Q: What does r2SCAN+rVV10 give for CrSeI [#11]?
A: The cell length a is 6.500 Å, the lattice parameter b is 3.761 Å, the c lattice constant is 6.609 Å, the D_calc is 5.310 g cm⁻³, the mean nearest-neighbor separation is 2.581 Å and the lattice angle β of the conventional cell is 93.25 degrees.

Q: What does GGA-PBEsol give for the (110) surface of Mg4GaSn5 [P4/mmm] (7.1 Å film)?
A: The DOS within ~0.2 eV of EF is 0.484 states/eV per atom.

Task: estimate the GFN1-xTB (tight binding) result for TaW3Se8 [#25].
Answer: DOS within ~0.4 eV of EF 0.347 states/eV per atom

Q: What does r²SCAN give for a sulfur dopant on a selenium site (site 3 of 4) in MgPb2Se3 [#164] (1 in 18)?
A: The energy of substitution is -0.06 eV.